Simulation summary

We ran DD-r2SCAN + one-dimensional multiphonon theory with HSE06 coupling on a substitutional C impurity at the O site next to the H interstitial in monoclinic hafnium oxide (on the O site with 3 Hf neighbours at a mean 2.08 Å, net spin 0 μB at charge +3 and 1 μB at charge +2, in a metastable form at charge +2) (remark: it has rearranged away from the named sites; one charge is never the lowest (negative U); the carrier changes its orbital on the way; from an extrapolated curve; near or past the s-wave limit, so it only shows fast capture; such values missed their lab check badly, and real capture can be far faster) and found that its direct non-radiative multiphonon capture cross-section for electrons at 300 K, defect initially in charge state +3 is 1.4e-13 cm².